Computed values

[r2SCAN] Ba2BiTaO6 (R-3), neutral Ta-on-Ba antisite, 40-atom cell: average outward movement of the atoms coordinating the defect site = -0.835 Å, maximum host-atom displacement = 0.906 Å
[HSE06] orthorhombic SrCuO2 (No. 63), sodium replacing strontium (NaSr), site fraction 1/8 (remark: doubtful: it includes the strain energy of another functional's geometry): substitution energy E_sub = 2.96 eV
[GAM] rhombohedral BeZn4S5 (11-20) (No. 160), t_film = 7.4 Å (remark: doubtful: it includes the strain energy of another functional's geometry): surface energy σ = 0.34 J m-2
[BEEF-vdW] LaRhGa4SiGe (P4mm): volume = 19.3 Å^3/atom
[r2SCAN+D3(BJ)] rhombohedral Li4BaBi2 (11-20) (No. 166), t_film = 12.1 Å: theoretical direct band gap = 1.010 eV
[PET-MAD-S 1.6 (machine-learned potential)] Ta16Cu2Au2Al3Ga (I422): E_form = -0.13 eV/atom
[SevenNet-0 (machine-learned potential)] orthorhombic ScZr2As (No. 63), antimony replacing arsenic (SbAs), site fraction 1/6: substitution energy E_sub = 0.99 eV
[r2SCAN] monoclinic SnSi3C (No. 8), neutral vacancy on the tin sublattice (VSn) (4-fold site), 30 atoms per supercell: average outward movement of the atoms coordinating the defect site = -0.382 Å, maximum host-atom displacement = 0.651 Å
[PBEsol] tetragonal Pd5Au2Sb (1 0 0) (No. 139), t_film = 6.1 Å: electron work function = 5.00 eV
[r2SCAN] tetragonal CuIn2AsTe2 (1 0 0) (No. 119), t_film = 6.5 Å: mean nearest-neighbour distance = 2.603 Å, z_max − z_min of the slab's atomic positions = 4.869 Å, shortest interatomic contact = 2.540 Å
[HISS] Ti7Rh (Immm), (100) surface, 4.6 Å film: electron work function = 3.41 eV
[r2SCAN] monoclinic SrRhBi (0 1 0) (No. 11), t_film = 11.3 Å: surface energy σ = 0.90 J m-2
[MACE-MPA-0 (machine-learned potential)] tetragonal Sc5SiS4 (1 1 0) (No. 87), t_film = 11.6 Å: surface energy σ = 0.79 J m-2
[LDA+U] MgTb (Pm-3m): net magnetization = 3.16 Bohr magnetons per atom
[rVV10] Hf2ZrTaS8 (C2/m): frequency of the lowest Γ-point optical mode (negative values denote imaginary frequencies) = 57.49 cm^-1
[PBEsol] Pd3AuZn4 (P4/mmm): bulk modulus K = 160 GPa